Simulation summary

tetragonal lithium carbodiimide (Li₂CN₂) (space group No. 139), 600 K
functional: r2SCAN
a-axis phonon thermal conductivity κ_ph: 11 W m⁻¹ K⁻¹
lattice thermal conductivity along the b axis: 11 W m⁻¹ K⁻¹
κ_L,c: 7.7 W m⁻¹ K⁻¹

orthorhombic intermetallic SrAu₂ (space group No. 74)
functional: r2SCAN
absolute value of eQV_zz/h at the gold nucleus: 269 MHz
highest zero-field quadrupole resonance frequency of the Au nuclei: 135 MHz

orthorhombic tungsten molybdenum iron boride (WMoFeB₂) (space group No. 44)
functional: r2SCAN + SOC
W orbital moment for magnetization along [013]: -0.006 μ_B
Mo orbital moment for magnetization along [013]: -0.004 μ_B
Fe orbital moment for magnetization along [013]: 0.073 μ_B

orthorhombic intermetallic MnPd₃Pt (space group No. 63)
functional: r2SCAN
V_zz(Pt): 2.42 ×10²¹ V/m²
Pt-site field-gradient asymmetry parameter: 0.01